crystal & theory & remark & adsorption energy at the step's foot, from the free atom (negative if bound) [eV] \\
\hline
adsorbed In monomer at a type-B step (triangular microfacet) on Al(111) & PBEsol & the same calculation in r2SCAN+rVV10 missed its lab check on metal adatoms & -2.915 \\
single Fe adatom at an A step (with a square microfacet) of Pd(111) & PBEsol & the same calculation in r2SCAN+rVV10 missed its lab check on metal adatoms; the adatom is metastable, as it's lower once it enters or rearranges the surface & -5.555 \\